DFT results

orthorhombic MgGa$_2$SnN$_4$ (Pmm2, No. 25) by PET-MAD-S 1.6 (machine-learned potential) => E$_f$ -0.37 eV atom⁻¹
monoclinic Li$_2$CrCl$_4$ (C2/m, No. 12) by HSE06 => theoretical band gap 3.34 eV
trigonal ZnZrF$_6$ (zinc hexafluorozirconate) (P$\bar{3}$1c, No. 163) by r2SCAN => E$_f$ -3.49 eV atom⁻¹
tetragonal AgCo$_4$ (I4/m, No. 87), +3% (001) biaxial strain by EAM (force field) => strain energy 3.802 meV/atom, mean in-plane stress (negative in compression) 1.258 GPa
hexagonal HfTa$_6$P$_4$ (P$\bar{6}$m2, No. 187) by r2SCAN (remark: doubtful: the cell is unstable against strain in DFT) => elastic tensor component C$_{11}$ -70.31 GPa, elastic tensor component C$_{12}$ 605.3 GPa, elastic tensor component C$_{13}$ 146.7 GPa, elastic tensor component C$_{33}$ 312.5 GPa, elastic tensor component C$_{44}$ 98.90 GPa
orthorhombic LiAlHf$_2$O$_6$ (Pmm2, No. 25) by PBEsol => E$_f$ -2.96 eV atom⁻¹
monoclinic Tl$_2$AlF$_6$ (C2/m, No. 12) by LDA => density of states N(E) averaged over approximately E$_F$ ± 0.2 eV 0.344 states/eV per atom
Ga3Al5As8 (Cm), +1.5% uniaxial strain along [001] by PBEsol => volume 23.0 Å3/atom